Calculated properties

Within r²SCAN, a (010)-oriented surface of CsRbAu2 [Amm2] (12.3 Å slab) is found to have an electron work function of 2.34 eV. A neutral zinc vacancy (V_Zn) (site 3 of 5) in MgCd2Zn5O8 [Pm] (32-atom supercell) was studied in GGA-PBEsol (remark: doubtful: the moment doesn't fit the electron count, so bands are partly filled on this k-mesh), where its net spin magnetic moment per cell equals 1 μB and its max. atomic spin moment ms equals 0.363 μB. A chlorine substitutional on oxygen (Cl_O) (site 3 of 4) in Ruddlesden–Popper Ca3Mn2O7 [Cmc2_1] (1 in every 28 substituted) was studied in r²SCAN (remark: not the ground state), where its energy of substitution equals 3.13 eV. Within optB88-vdW, WSiGe [P3_212] is found to have an atomic volume of 14.7 A^3/atom. Within HSE, a titanium substitutional on zirconium (Ti_Zr) in HfZrSbAs [P6_3mc] (1 in every 8 substituted) is found to have a density of states N(E) averaged over approximately EF ± 0.4 eV of 0.243 states/eV per atom. A (100)-oriented surface of BaRuPF [P4/nmm] (10.2 Å slab) was studied in r²SCAN, where its electron work function equals 3.22 eV. B24C5As [Cm] (far pair) was studied in GGA-PBEsol, where its defect–defect interaction energy (negative if attractive) equals -0.372 eV. Within r²SCAN, PbO2 [C2/m] is found to have an enthalpy of formation of -0.92 eV per atom. Measurements on PbO2 (tetragonal, P42/mnm) find a formation enthalpy of -277.4 kJ/mol (298 K). Within HSEsol, Nb6Si3S3Te2Se [P31m] is found to have a density of states N(E) averaged over approximately EF ± 0.4 eV of 0.279 states/eV per atom. TaTiNbMo5 [Fmm2] was studied in HSE, where its computed band gap equals 0.00 eV. Within DFT-LDA, an aluminum substitutional on zinc (Al_Zn) in Zr3IrRhAuZn3 [P3] (1 in every 9 substituted) (remark: doubtful: it includes the strain energy of another functional's geometry) is found to have an energy of substitution of -0.69 eV. Within PET-OMat-S+D3(BJ) (machine-learned potential), a neutral cadmium antisite on the tellurium site (Cd_Te) (next to 4 Cd) in Cd5Zn3Se6Te2 [R3m] (48-atom supercell, elemental reference states) is found to have a formation enthalpy of 1.92 eV. Mg5La4Y [P4/mmm] was studied in GGA-PBEsol, where its compression modulus equals 38 GPa. NiAs-type aluminum phosphide was studied in HISS, where its density of states N(E) averaged over approximately EF ± 0.4 eV equals 0.080 states/eV per atom. Within HSE, a gold substitutional on palladium (Au_Pd) (site 3 of 3) in Pt3Pd5 [R-3m] (1 in every 20 substituted) is found to have a density of states N(E) averaged over approximately EF ± 0.4 eV of 1.183 states/eV per atom. Within HSE, N substituting for O (site 2 of 5) in LuScHfO5 [Cmc21] (1 in 20) is found to have a lattice constant a of 3.993 Å, a cell parameter along the b axis of 10.58 Å, a c of 10.77 Å, an average bond length at the dopant site (4 nearest neighbors) of 2.247 Å and a relative change in volume per atom of 0.688 %. Within r2SCAN+SOC, a (10-10)-oriented surface of PdWP2 [P6_3/mmc] (11.8 Å slab) is found to have a computed band gap of 0.00 eV. A neutral rubidium vacancy (V_Rb) in RbMg4P2As [P4/mmm] (32-atom supercell, elemental reference states) was studied in PET-OMat-S (machine-learned potential), where its formation enthalpy equals 2.24 eV. Within GGA-PBEsol, ZrTi2Pt2NiGe3 [Cm] is found to have a compression modulus of 160 GPa. Within TM, MnW3Fe2B4 [Amm2] is found to have a density of states N(E) averaged over approximately EF ± 0.4 eV of 0.499 states/eV per atom, a DOS spin polarization near EF of -9.18 % and a max. atomic spin moment ms of 2.190 μB. Within PET-OMat-S (machine-learned potential), the (010) surface of Y6RuRh5 [Cmmm] (7.2 Å film) is found to have an E_surf of 1.24 J m-2. CaMg5ZnCu [Imm2] was studied in HSEsol, where its computed band gap equals 0.00 eV. Within r²SCAN, CaNi2Ga [C2/m] is found to have a density of states N(E) averaged over approximately EF ± 0.4 eV of 0.507 states/eV per atom. Within GGA-PBEsol, ZrCoSi [P2_1/m] (remark: doubtful: the average over energy may be far from the value at the Fermi level itself, and can even change the other way) is found to have a density of states N(E) averaged over approximately EF ± 0.4 eV of 0.722 states/eV per atom.